| Compound | Space group | Case | Functional | Result |
|---|---|---|---|---|
| BiInBr6 | - | neutral bismuth-site vacancy (V_Bi) in a sheet, supercell of 32 atoms at an in-plane biaxial strain of +2.4% | PBE+D3 | E_vac − E_CBM 6.29 eV |
| RbMg4ScAs4 | P2/m | neutral Sc-on-Mg antisite (7-fold site), 30-atom cell, from the pure elements | PBEsol | formation energy -0.50 eV |